Computed values

4H-SiC [P63mc], Be-O pair (Be_Si–O_i) by HSE (remark: Be_Si–O_i can rearrange into a lower defect; shallow levels aren't counted) => maximum stable charge 0 e, minimum stable charge -2 e
monoclinic HfO2, Ta-H pair (Ta_Hf–H_i) by HSE (remark: shallow levels aren't counted) => maximum stable charge 2 e, minimum stable charge -2 e